1. YZr2Fe9 (space group No. 166): r2SCAN magnetization 1.20 T, spin polarization ratio at the Fermi level -34 %
2. Rb2KVI6 (space group R-3): r2SCAN+U+rVV10 magnetization 0.055 T
3. KPuSnCl6 (space group No. 102): r2SCAN+U magnetization 0.20 T
4. U2Pt2Sn (space group No. 136): r2SCAN magnetization 0.009 T, spin polarization ratio at the Fermi level -23 %
5. Tl2CrPu3O12 (space group No. 12): r2SCAN magnetization 0.31 T
6. Ra2MgReO6 (space group No. 225): r2SCAN magnetization 0.084 T, spin polarization ratio at the Fermi level 100 %
7. Rb2NbBr2Cl4 (space group No. 139): r2SCAN+rVV10 magnetization 0.044 T
8. Sc5IrIn4 (space group No. 123): r2SCAN magnetization 0.027 T, spin polarization ratio at the Fermi level 9 %
9. Ruddlesden-Popper Sr4Ru3O10 (space group No. 139): r2SCAN magnetization 0.32 T, spin polarization ratio at the Fermi level -87 %
10. KCuPuBr6 (space group C2/c): r2SCAN+U+rVV10 magnetization 0.16 T, spin polarization ratio at the Fermi level 100 %
11. FeNi2Pt (space group No. 119): r2SCAN magnetization 1.19 T, spin polarization ratio at the Fermi level -69 %
12. NaSn5Br12 (space group No. 12): r2SCAN+rVV10 magnetization 0.019 T, spin polarization ratio at the Fermi level -73 %
13. Mg2IrPt9 (space group P4/mmm): r2SCAN magnetization 0.12 T, spin polarization ratio at the Fermi level -5 %
14. CsGdTe3O8 (space group R-3): r2SCAN magnetization 0.36 T
15. SrCo4Zn8 (space group No. 139): r2SCAN magnetization 0.34 T, spin polarization ratio at the Fermi level 7 %
16. CaLa2CoO6 (space group No. 14): r2SCAN+U magnetization 0.091 T